First-principles data

| Formula | Method | Remark | 0 K thermochemical threshold energy [eV] |
|---|---|---|---|
| electron-impact fragmentation of Sc(OH)2 gas into the positive ion Sc(OH)⁺ and the negative ion OH⁻ | ωB97M-V//ωB97X-D3(BJ) | not checked against measurements; unsure, as CCSD(T) disagrees | 9.51 |
| gas-phase DI channel e⁻ + ReF5 → 2e⁻ + ReF4⁺ + F | B2GP-PLYP-D3(BJ)//ωB97X-D3(BJ) | not checked against measurements | 13.80 |